Simulation summary

| formula | symmetry | theory | remark | net magnetic moment μ [μ_B/atom] |
|---|---|---|---|---|
| LN-type zinc metatitanate | - | DFT (r2SCAN) | - | 0.00 |
| monoclinic LaO8SmTa2 | #5 | DFT (r2SCAN) | 4f moments left out | 0.00 |
| tetragonal AlCo2Fe3 | #123 | DFT (r2SCAN) | the magnetic order is undecided | 1.76 |
| orthorhombic Cu2MgTe2 | #43 | DFT (r2SCAN) | - | 0.00 |
| tetragonal aluminum antimonate | #109 | hybrid DFT (HSE06) | - | 0.00 |
| AcAu5 | P6/mmm | DFT (r2SCAN) | - | 0.00 |
| tetragonal C4MgOTi4 | #139 | DFT (r2SCAN) | - | 0.00 |
| HgAl2GeSb4 | I-4 | DFT (r2SCAN) | - | 0.00 |